First-principles data

[r²SCAN] N diffusion along the coincidence interface of Ru(0001) with Ti(0001), matched at 16:13 surface cells, rotated by 13.9°, Ti strained by 2.2% and 2.2% (remark: this method missed its lab check; an idealized interface; the defect probably lies lower away from the interface): interstitial nitrogen energy relative to the most stable nitrogen state there = 0.00 eV